Simulation summary

[PBEsol+U] Co7Li4O16 [P2_1, monoclinic]: net spin moment = 0.41 μB per atom